Computed values

| Formula | Space group | Theory | Remark | Energy of mixing ΔE_mix (reference states: BaTiO₃ and SrTiO₃, both in space group P4mm) [meV/atom] |
|---|---|---|---|---|
| BaSrTi₂O₆ | I4mm | SevenNet-0+D3(BJ) (machine-learned potential) | doubtful: the cell and its end members may not have kept one structure | 9.271 |